Computed values

crystal  space group  case  method  result
Nb3Mn3C  I41md  (112) slab  r²SCAN  surface energy σ 2.47 J m-2
Fe13Co3  P4/mmm  -  PBEsol+DMFT at 600 K with a fixed double counting, paramagnetic  paramagnetic DMFT band gap 0.0 eV; largest DMFT instantaneous local moment m_inst along the spin quantisation axis 2.48 Bohr magnetons; largest screened local moment along one axis from paramagnetic DMFT 2.06 Bohr magnetons
Mg7Hf(BO3)6  R-3  -  HSE06  computed energy gap 6.40 eV
Na2CdSiO4  I-42m  -  r²SCAN  atomic volume 13.5 A^3/atom
CsLaTe2  R-3m  compare: mixture  RPBE  RPBE equilibrium volume 46.43 A^3/atom; formation energy computed using the RPBE functional -1.502 eV/atom
Mn2Co2Al7  C2/m  -  r²SCAN  maximum on-site magnetic moment 2.65 Bohr magnetons; magnetic polarization J 0.00 T; magnitude of the spin polarisation of the Fermi-level density of states 0.00 %; energetic preference for ferromagnetism over the lowest-lying alternative ordering -25 meV per magnetic atom
CuInMo2O8  C2/c  -  r²SCAN  magnetization M 0.00 μB per atom
Zr3S4  Cmmm  (201) slab  r²SCAN  surface energy σ 0.61 J m-2